formula & symmetry & theory & remark & magnetic moment per atom [Bohr magnetons per atom] \\
\hline
MnAg$_{24}$P$_{24}$S$_{23}$ & #1 & r²SCAN & the magnetic order is undecided & 0.07 \\